Computed values

Within r2SCAN, monoclinic Ti5Cs2O11 in #12 (window: 120 400) is found to have a scattering efficiency of the strongest Raman line between 120 and 400 cm⁻¹ of 109.8 10⁻⁹ per cm and steradian, a scattering efficiency of all the Raman lines between 120 and 400 cm⁻¹, longitudinal ones aside of 680.9 10⁻⁹ per cm and steradian, a share of the strongest Raman line between 120 and 400 cm⁻¹ in the spectrum's area of 7 % and a highest vibration at Γ, without the longitudinal shift of 950 cm⁻¹.
tetragonal Ru4LaCaB4 in #123 was studied in r2SCAN+rVV10, where its density equals 6.66 g/cm³, its energy above competing phases equals 21 meV/atom, its cohesive energy equals 6.29 eV/atom and its states at Fermi level equals 0.44 per eV per atom.
monoclinic HgSr2O2Cl2 in #12 was studied in r2SCAN, where its computed least direct gap equals 4.31 eV.
Within r2SCAN+rVV10, hexagonal TaCsS3 in #186 is found to have a net magnetic moment of 0.00 μB/atom.
trigonal ordered InTe0.25Se0.75 in #156 was studied in r2SCAN+rVV10, where its net magnetic moment equals 0.00 μB/atom.
orthorhombic Zn3Cu in #62 was studied in PBEsol, Reuss's bound at 300 K, where its Reuss bulk modulus at 300 K by PBEsol equals 102.2 GPa.
Within r2SCAN+D4, tetragonal Ho4O5Br2 in #115 (remark: 4f levels left out) is found to have a computed least direct gap of 3.25 eV.
triclinic TlGe2SbSe6 in #1 was studied in r2SCAN+rVV10, where its formation energy equals -0.31 eV/atom.
Ag2TeBr6 in P-31m was studied in HSE06, where its computed least direct gap equals 2.70 eV.
Within r2SCAN, Mg3NiPt2Sn3 in P3m1 is found to have a density of 8.07 g/cm³, an energy above competing phases of 12 meV/atom, a cohesive energy of 4.00 eV/atom and a states at Fermi level of 0.44 per eV per atom.
LaLuBiO2 in C2/m was studied in r2SCAN+rVV10, where its spin polarisation of the current, negative for the minority spin equals 0.0 %, its root-mean-square Fermi velocity equals 11.51 10⁵ m/s, its lowest plasma frequency of any direction equals 0.11 eV, its resistivity times mean free path equals 52.1 10⁻¹⁶ Ω m², its resistivity times mean free path, along the best axis equals 17.4 10⁻¹⁶ Ω m² and its highest plasma frequency equals 5.70 eV.
Within PBE, cubic Re2VNb in #225 is found to have a volume of 15.2 Å³/atom.
Within r2SCAN, orthorhombic TaZrInN4 in #46 is found to have a formation energy of -1.11 eV/atom.
trigonal Sn3Se2S4 in #164 (temperature: 300) was studied in r2SCAN+rVV10, where its lattice thermal conductivity in its best direction at 300 K by the Boltzmann equation in r2SCAN equals 12.10 W/(m K), its mean lattice thermal conductivity with one isotope of each element at 300 K by the Boltzmann equation in r2SCAN equals 8.40 W/(m K), its share of the heat-carrying phonons' scattering that is by four-phonon collisions at 300 K by the Boltzmann equation in r2SCAN equals 5 % and its free path beyond which half of the heat is carried at 300 K by the Boltzmann equation in r2SCAN equals 43.7 nm.
tetragonal Pt3Sc4 in #123 was studied in r2SCAN, where its width of the hyperbolic range of photon energy equals 0.00 eV, its chroma C* equals 29, its lightness L* equals 78, its redness a* equals 2, its yellowness b* equals 29 and its least plasma energy over polarisations equals 4.09 eV.
tetragonal Ga3CuLa in #107 was studied in PBEsol, where its logarithmic mean energy of the phonons that couple equals 12.9 meV, its London penetration depth without defects equals 50 nm, its coherence length without defects equals 6193 nm and its product of λ and the phonons' mean square energy equals 87 meV².